{"formula": "La on the Hf sublattice paired with a missing O atom at the 180° ferroelectric domain wall on (010) in polar orthorhombic (Pca2₁) HfO2", "case": "for a complex in the +1 charge state at (0, 0, 0) and (0.25, -0.25, -0.25) of the nonpolar parent cell, one per 53 Å² of wall, 3-fold oxygen site, tetragonal distortion inverted, polar layers in registry, Pbca-like wall advancing as O moves through the cation plane", "xc": "r2SCAN+rVV10", "remark": "not checked against measurements", "total barrier to moving the same area of domain wall with no defect present [eV]": 0.826}
{"formula": "a vacancy of O at the 180° domain wall on (010) in polar orthorhombic (Pca21) Hf0.5Zr0.5O2", "case": "with the tetragonal pattern reversed and the polar layers in register, which is locally Pbca, cations ordered in planes that alternate along c, at +1% biaxial strain across the polar axis, charge +2, defect at (0.25, 0.25, 0.25) of the non-polar parent's cell, 4-fold O site, one defect per 53 Å² of wall, wall moving with oxygen crossing the cation plane", "xc": "HSE06 on r2SCAN+rVV10 geometries", "remark": "not checked against measurements", "total barrier to moving the same area of domain wall with no defect present [eV]": 0.897}
{"formula": "C in place of N at the 180° domain wall on (21-30) in wurtzite AlN", "case": "an IDB* with a kink every 2½ cells, whose step moves those kinks, charge -1, one defect per 123 Å² of wall", "xc": "LDA on r2SCAN+rVV10 geometries", "remark": "not checked against measurements", "total barrier to moving the same area of domain wall with no defect present [eV]": 1.448}
{"formula": "Si_Al at the 180° (10-10) domain wall in wurtzite AlN", "case": "zigzag inversion domain boundary (IDB*), charge state q = +1, one defect per 93 Å² of wall, planar wall motion", "xc": "HSE06 on r2SCAN+rVV10 geometries", "remark": "not checked against measurements", "total barrier to moving the same area of domain wall with no defect present [eV]": 3.071}
{"formula": "N-site O impurity paired with one Ga vacancy at the (10-10) wall between 180° domains in wurtzite GaN", "case": "zigzag-type IDB*, q = -2, defect coordinates (0.333, 0.667, 0) and (-0.333, 0.333, 0) referred to the non-polar parent structure, defect coverage of one per 99 Å² of wall, planar wall displacement", "xc": "r2SCAN on r2SCAN+rVV10 geometries", "remark": "not checked against measurements", "total barrier to moving the same area of domain wall with no defect present [eV]": 3.418}
{"formula": "a vacancy of Al at the 180° domain wall on (10-10) in wurtzite AlN", "case": "the zigzag inversion boundary IDB*, charge -3, one defect per 185 Å² of wall, wall moving held flat", "xc": "r2SCAN on r2SCAN+rVV10 geometries", "remark": "not checked against measurements", "total barrier to moving the same area of domain wall with no defect present [eV]": 6.017}
{"formula": "Bi_Ba at the 180° domain wall parallel to (100) in the tetragonal phase of BaTiO3", "case": "a and b constrained to SrTiO3 substrate values, total defect charge q = +1, defect at x, y, z = (0, 0, 0) in the non-polar parent phase cell, one per 65 Å² of wall area, no bowing or kinks during wall motion", "xc": "LDA on r2SCAN+rVV10 geometries", "remark": "not checked against measurements; may not be converged with the cell's length", "total barrier to moving the same area of domain wall with no defect present [eV]": 0.350}
{"formula": "La on the Zr sublattice paired with a missing O atom at the 180° ferroelectric domain wall on (010) in polar orthorhombic (Pca2₁) ZrO2", "case": "for a complex in the +1 charge state at (0, 0, 0) and (0.25, -0.25, -0.25) of the nonpolar parent cell, one per 54 Å² of wall, 3-fold oxygen site, tetragonal distortion inverted, polar layers in registry, Pbca-like wall advancing as O moves through the cation plane", "xc": "r2SCAN on r2SCAN+rVV10 geometries", "remark": "not checked against measurements", "total barrier to moving the same area of domain wall with no defect present [eV]": 0.688}
{"formula": "N impurity replacing O at the 180° DW on (010) in the polar o-phase (Pca2_1) of HfO2", "case": "with the tetragonal pattern reversed and the polar layers in register, which is locally Pbca, at +1% biaxial strain across the polar axis, charge -1, defect at (0.25, 0.75, 0.25) of the non-polar parent's cell, 3-fold O site, one defect per 53 Å² of wall, wall moving with oxygen crossing the cation plane", "xc": "r2SCAN+rVV10", "remark": "not checked against measurements", "total barrier to moving the same area of domain wall with no defect present [eV]": 0.860}
{"formula": "Al in place of Hf paired with a vacancy of O at the 180° domain wall on (010) in polar orthorhombic (Pca21) Hf0.5Zr0.5O2", "case": "with the tetragonal pattern kept and the polar layers in register, cations ordered in planes that alternate along c, charge +1, defect at (0, 0, 0) and (0.25, -0.25, 0.25) of the non-polar parent's cell, 3-fold O site, one defect per 53 Å² of wall, wall moving with oxygen staying in its cation tetrahedron", "xc": "r2SCAN+rVV10", "remark": "not checked against measurements", "total barrier to moving the same area of domain wall with no defect present [eV]": 0.141}
{"formula": "Nb impurity replacing Zr at the 180° DW on (010) in the polar o-phase (Pca2_1) of ZrO2", "case": "locally Pbca wall with tetragonal-mode reversal but no polar-layer shift, moving with O going through the metal plane, one q = +1 defect per 54 Å² of wall, located at (0, 0, 0) in the non-polar parent cell", "xc": "PBEsol on r2SCAN+rVV10 geometries", "remark": "not checked against measurements", "total barrier to moving the same area of domain wall with no defect present [eV]": 0.650}
{"formula": "Ga_Zn at the 180° (11-20) domain wall in wurtzite ZnO", "case": "armchair IDB, q = +1, 1 defect per 116 Å² of wall, rigid planar wall motion", "xc": "r2SCAN+rVV10", "remark": "not checked against measurements", "total barrier to moving the same area of domain wall with no defect present [eV]": 0.975}